Computed values

Calculations on an O atom (bonded to 2 In and 1 Zn; 3.25 Å from the defect) at an O vacancy (charge 0; the missing O was bonded to 2 In, 1 Ga and 1 Zn; nearest metals Ga at 1.4 Å, In at 2.0 Å, Zn at 2.5 Å, In at 2.7 Å and Zn at 3.2 Å) in amorphous InGaZnO4 (a-InGaZnO4) with DFT-r2SCAN (remark: such values missed their lab check; a learned potential made the glass) yield a C_Q (e²qQ/h) of ¹⁷O of 5.77 MHz and an EFG tensor asymmetry of 0.44.